## H-terminated Si(100)-(2×1) (one H per dimer atom), surface Si atom (bonded to 3 Si, and to Zr of the adsorbate; 0.2 Å above the adsorbate-free surface's top heavy atom) beside the adsorbed product of the step Si-H* + Zr(NMe2)4 → Si-Zr(NMe2)3* + HNMe2, θ = 0.85 nm⁻²
r2SCAN ΔSCF on r2SCAN+rVV10 geometries results
remark: its lab check passed, but had no case like this; the product may have lower forms
core-level Si 2p3/2 binding energy (from the vacuum level of the adsorbate-free surface, calibrated to one measured line): 103.45 eV
core-level Si 2p3/2 binding-energy shift (relative to the substrate's own line): -0.40 eV
initial-state part of the Si 2p3/2 shift (relative to the substrate's own line): -0.42 eV
final-state (screening) part of the Si 2p3/2 shift (relative to the substrate's own line): 0.02 eV

## α-cristobalite SiO₂(101) slab with single (Q3) silanols at a coverage of 4.9 nm⁻², Si atom (in C4H12NSi; bonded to 2 H and N, and to O of the surface) of the adsorbed product of the step O-H* + SiH2(NEt2)2 → O-SiH2(NEt2)* + HNEt2, θ = 0.61 nm⁻²
r2SCAN ΔSCF on r2SCAN+rVV10 geometries results
remark: its lab check passed, but had no case like this; the product may have lower forms
core-level Si 2p3/2 binding energy (from the vacuum level of the adsorbate-free surface, calibrated to one measured line): 107.43 eV
core-level Si 2p3/2 binding-energy shift (relative to the substrate's own line): -1.22 eV
initial-state part of the Si 2p3/2 shift (relative to the substrate's own line): -1.03 eV
final-state (screening) part of the Si 2p3/2 shift (relative to the substrate's own line): -0.19 eV

## bare NiSi(010), in the setting Pnma, whose b is the shortest axis, surface Si atom (bonded to 4 Ni and Si, and to O of the adsorbate; 0.2 Å above the adsorbate-free surface's top heavy atom; one of 3 alike) beside intact adsorbed RuO4, coverage 0.89 per nm²
PBEsol ΔSCF on r2SCAN+rVV10 geometries results
remark: its lab check passed, but had no case like this; the thin slab distorts; the surface is metastable, as it has a lower form; partly dissociated, with a bond stretched by over 18%; at best metastable, as a reacted form is lower
core-level Si 2p3/2 binding energy (from the Fermi level, calibrated to one measured line): 99.77 eV
core-level Si 2p3/2 binding-energy shift (relative to the substrate's own line): 0.00 eV